{"compound": "F2 O1 Sb2 Sr2 Ti2", "space_group": "I4/mmm", "method": "DFT (r2SCAN)", "modulus of rigidity [GPa]": 44, "E [GPa]": 110}
{"compound": "film of TiW(110) (Fd-3m) [bcc (110)] on lanthanum oxytelluride (103) (I4/mmm)", "method": "r2SCAN+rVV10 with HSE06 band edges", "remark": "this method failed a lab check: a barrier's change between two metals on one substrate", "Ec − EF at the interface [eV]": 0.799, "EF − Ev at the interface [eV]": 1.82}
{"compound": "P213 PtAl(100) on P63/mmc VP(10-10)", "method": "r2SCAN+rVV10", "interfacial work of separation [J m-2]": 2.14, "closest atomic contact across the interface [Å]": 2.28, "ΔΦ (PtAl relative to VP) [eV]": -0.308}
{"compound": "BL MnPS4", "method": "r2SCAN+rVV10", "normal stiffness [GPa/nm]": 47.1, "tangential interface stiffness (Kt) [GPa/nm]": 16.9, "interlayer gap between outermost atomic planes [Å]": 2.22}
{"compound": "hafnium disulfide (0001) (P-3m1) deposited on hafnium oxide (111) (Fm-3m)", "method": "r2SCAN+rVV10", "interfacial work of separation [J m-2]": 0.443, "closest atomic contact across the interface [Å]": 3.27, "interfacial dipole [eV]": -0.590}
{"compound": "Al0.6875Ga0.3125P0.625Sb0.375/aluminum arsenide, (001) orientation, at the in-plane lattice constant of GaAs", "method": "HSE06 + SOC", "conduction-band edge of AlAs above that of Al0.6875Ga0.3125P0.625Sb0.375 [eV]": -0.0624, "valence-band edge of Al0.6875Ga0.3125P0.625Sb0.375 above that of AlAs [eV]": 0.625, "calculated energy gap of Al0.6875Ga0.3125P0.625Sb0.375 [eV]": 1.41, "calculated energy gap of AlAs [eV]": 1.97}
{"compound": "TlZr on amorphous HfSiO4", "method": "DFT (r2SCAN)", "remark": "a learned potential made the glass", "work function of the metal surface exposed by separating the interface [eV]": 3.69, "unrelaxed W_sep [J m-2]": 0.783}
{"compound": "ruthenium diboride (110) (Pmmn) deposited on K2MgH4(001) (I4/mmm)", "method": "r2SCAN+rVV10", "closest atomic contact across the interface [Å]": 3.02, "interfacial dipole [eV]": 1.96}
{"compound": "cobalt(0001) deposited on hafnium oxide (−111) (baddeleyite structure)", "method": "r2SCAN+rVV10", "remark": "this method failed a lab check: a work of adhesion's change between two substrates", "interfacial work of separation [J m-2]": 1.41, "work of adhesion (capped at twice the metal surface energy) [J m-2]": 1.41, "angle of contact [deg]": 117}
{"compound": "YPt3(100) (Pm-3m) deposited on LaMg(100) (Pm-3m), lattice match 2", "method": "r2SCAN+rVV10", "interfacial work of separation [J m-2]": 4.30, "closest atomic contact across the interface [Å]": 2.87, "ΔΦ (YPt3 relative to LaMg) [eV]": 2.81}
{"compound": "CaZn2As2(0001) (P-3m1) deposited on cadmium selenide (10-10) (P63mc)", "method": "r2SCAN+rVV10", "interfacial work of separation [J m-2]": 0.819, "closest atomic contact across the interface [Å]": 2.44, "interfacial dipole [eV]": -0.576}
{"compound": "alpha-NaFeO2-type SrHfN2", "method": "r2SCAN+rVV10", "formation energy [eV per atom]": -1.68}
{"compound": "KGa3(112) (I-4m2)/silicon(100) (Fd-3m) heterointerface", "method": "r2SCAN+rVV10 with HSE06 band edges", "valence-band edge of KGa3 above that of Si [eV]": 0.354, "conduction-band edge of KGa3 above that of Si [eV]": -0.242}
{"compound": "I41/amd Mo2N(001) on I4/m Ta4N5(001)", "method": "r2SCAN+rVV10", "interfacial work of separation [J m-2]": 4.31, "closest atomic contact across the interface [Å]": 2.09, "ΔΦ (Mo2N relative to Ta4N5) [eV]": 0.846}
{"compound": "F-43m CdTe(110) on I-42d AgGaSe2(101)", "method": "r2SCAN+rVV10", "interfacial work of separation [J m-2]": 0.515, "closest atomic contact across the interface [Å]": 2.78, "interfacial dipole [eV]": -0.0388}
{"compound": "Fm-3m LaSe(100) on P-4m2 InGaAs2(100) [zincblende (110)]", "method": "r2SCAN+rVV10", "remark": "this method failed a lab check: work of separation", "interfacial work of separation [J m-2]": 1.11}
{"compound": "Sr3P2O8(0001) (R-3m)/InGaSb2(100) (P-4m2) [zincblende (110)] heterointerface", "method": "r2SCAN+rVV10 with HSE06 band edges", "valence-band edge of Sr3P2O8 above that of InGaSb2 [eV]": -0.989, "conduction-band edge of Sr3P2O8 above that of InGaSb2 [eV]": 6.43}
{"compound": "Ba2Nb5O9(001) (P4/mmm) deposited on tin selenide (010) (Cmcm)", "method": "r2SCAN+rVV10", "remark": "this method failed a lab check: work of separation", "interfacial work of separation [J m-2]": 1.04}
{"compound": "zinc germanium phosphide (110) (I-42d)/yttrium fluoride (010) (Pnma) heterointerface", "method": "r2SCAN+rVV10 with HSE06 band edges", "valence-band edge of ZnGeP2 above that of YF3 [eV]": 5.47, "conduction-band edge of ZnGeP2 above that of YF3 [eV]": -2.98}
{"compound": "La0.5Y0.5Al0.25Sc0.75O3/K0.5Ag0.5NbO3, (001) orientation, at the in-plane lattice constant of LaAl0.75Sc0.25O3", "method": "a dielectric-dependent hybrid + SOC", "valence-band edge of La0.5Y0.5Al0.25Sc0.75O3 above that of K0.5Ag0.5NbO3 [eV]": -0.607, "calculated energy gap of La0.5Y0.5Al0.25Sc0.75O3 [eV]": 6.42, "calculated energy gap of K0.5Ag0.5NbO3 [eV]": 2.39}
{"compound": "Bi(0001) on MoN-ended MoN(11−20) (δ-MoN structure)", "method": "r2SCAN+rVV10", "interfacial work of separation [J m-2]": 1.18, "angle of contact [deg]": 0, "interfacial separation [Å]": 2.44}
{"compound": "P63/mmc AgAlO2(10-10) on F-43m ZnSe(110)", "method": "r2SCAN+rVV10 with HSE06 band edges", "valence-band edge of AgAlO2 above that of ZnSe [eV]": -1.04, "conduction-band edge of AgAlO2 above that of ZnSe [eV]": -0.506}
{"compound": "Sb2Te(0001) (P-3m1) deposited on germanium telluride (11-20) (R3m)", "method": "r2SCAN+rVV10", "closest atomic contact across the interface [Å]": 3.21, "interfacial dipole [eV]": -0.166}
{"compound": "zirconia(100) (Pca21) deposited on barium triselenide (001) (P-421m)", "method": "r2SCAN+rVV10", "interfacial work of separation [J m-2]": 0.637, "closest atomic contact across the interface [Å]": 2.57, "interfacial dipole [eV]": -0.148}
{"compound": "W(110) on Nb2O5(111) (B-type pentoxide structure)", "method": "r2SCAN+rVV10 with HSE06 band edges", "Ec − EF at the interface [eV]": 0.425}
{"compound": "Pna21 BiInO3(110) on Fm-3m MgO(100)", "method": "r2SCAN+rVV10", "interfacial work of separation [J m-2]": 0.578, "closest atomic contact across the interface [Å]": 2.11, "interfacial dipole [eV]": -0.0799}
{"compound": "P63/m PrBr3(10-10) on F-43m GaAs(111)B", "method": "r2SCAN+rVV10", "interfacial work of separation [J m-2]": 0.0928, "closest atomic contact across the interface [Å]": 2.80, "interfacial dipole [eV]": 0.0815}
{"compound": "gallium phosphide (110) with an Y3Si5 overlayer", "method": "r2SCAN with HSE06 band edges", "remark": "this method failed a lab check: a barrier's change between two contacts on one III–V crystal; this method failed a lab check: a barrier's change between two nitrides or other such compounds on Si or Ge", "Ec − EF at the interface [eV]": 1.20, "EF − Ev at the interface [eV]": 1.04}
{"compound": "diniobium carbide (100) (Pnma) deposited on dinickel silicide (001) (Pnma)", "method": "r2SCAN+rVV10", "interfacial work of separation [J m-2]": 4.56, "closest atomic contact across the interface [Å]": 1.97, "ΔΦ (Nb2C relative to Ni2Si) [eV]": -1.26}
{"compound": "Co2MnGe(111) (Fm-3m) deposited on copper(111) (Fm-3m), lattice match 2", "method": "r2SCAN+rVV10", "interfacial work of separation [J m-2]": 3.50, "closest atomic contact across the interface [Å]": 2.28, "ΔΦ (Co2MnGe relative to Cu) [eV]": -1.19}
{"compound": "dihafnium sulfide (0001) (P63/mmc) deposited on indium monoselenide (0001) (P63/mmc)", "method": "r2SCAN+rVV10", "closest atomic contact across the interface [Å]": 2.62, "interfacial dipole [eV]": -1.00}
{"compound": "Fm-3m SrO(100) on Fm-3m ScN(100)", "method": "r2SCAN+rVV10 with HSE06 band edges", "valence-band edge of SrO above that of ScN [eV]": -1.68, "conduction-band edge of SrO above that of ScN [eV]": 2.17}